DFT-LDA gives tetragonal Ag₂BaSb₄Ti (P4mm, #99) an average DOS within approximately ±0.2 eV of the Fermi level of 0.533 states/eV per atom.

GW (G0W0 from PBE) predicts that trigonal AlAsB₂P₂ (P3m1, #156) has a calculated VBM–CBM gap of 1.3 eV.